Calculated properties

Q: What does r2SCAN+rVV10 give for Sr2Ca4Bi3O2 (I4/mmm)?
A: The states at Fermi level with spin-orbit coupling is 0.31 per eV per atom.

Task: estimate the r2SCAN result for ScAuGa2 (P4/mmm).
Answer: states at Fermi level with spin-orbit coupling 0.37 per eV per atom

Q: What does r2SCAN+rVV10 give for ZrPoO (P4/nmm)?
A: The states at Fermi level with spin-orbit coupling is 0.16 per eV per atom.

Q: What does r2SCAN give for TaCo4Zn3 (I4/mmm)?
A: The states at Fermi level with spin-orbit coupling is 0.37 per eV per atom and the cohesive energy with spin-orbit coupling is 3.88 eV/atom.

Task: estimate the r2SCAN result for La4Pt3 (R-3c).
Answer: states at Fermi level with spin-orbit coupling 0.81 per eV per atom and cohesive energy with spin-orbit coupling 5.50 eV/atom

Q: What does r2SCAN give for Au2CuAl (P4/mmm)?
A: The states at Fermi level with spin-orbit coupling is 0.25 per eV per atom.

Q: What does r2SCAN give for NiRh2Ir (C2/m)?
A: The states at Fermi level with spin-orbit coupling is 1.00 per eV per atom and the cohesive energy with spin-orbit coupling is 5.36 eV/atom.

Task: estimate the r2SCAN result for Hf4MoC3N2 (R-3m).
Answer: states at Fermi level with spin-orbit coupling 0.22 per eV per atom

Task: estimate the r2SCAN result for Mg3TiPt4 (P4/mmm).
Answer: states at Fermi level with spin-orbit coupling 0.42 per eV per atom and cohesive energy with spin-orbit coupling 4.70 eV/atom

Task: estimate the r2SCAN result for La4MnSn8 (Pmm2).
Answer: states at Fermi level with spin-orbit coupling 0.39 per eV per atom

Q: What does r2SCAN give for Hf2Co5B4 (Fmmm)?
A: The states at Fermi level with spin-orbit coupling is 0.45 per eV per atom and the cohesive energy with spin-orbit coupling is 5.92 eV/atom.

Task: estimate the r2SCAN result for Mg4HfPd15 (P4/mmm).
Answer: states at Fermi level with spin-orbit coupling 0.79 per eV per atom

Task: estimate the r2SCAN result for La8RhSb2 (C2/m).
Answer: states at Fermi level with spin-orbit coupling 0.75 per eV per atom

Q: What does r2SCAN give for TaNb2Mn9 (R-3m)?
A: The states at Fermi level with spin-orbit coupling is 0.75 per eV per atom and the cohesive energy with spin-orbit coupling is 4.02 eV/atom.

Task: estimate the r2SCAN result for Mg2Cu2Au3 (Cmmm).
Answer: states at Fermi level with spin-orbit coupling 0.29 per eV per atom

Q: What does r2SCAN+rVV10 give for PdPtBi4 (P21/c)?
A: The states at Fermi level with spin-orbit coupling is 0.28 per eV per atom.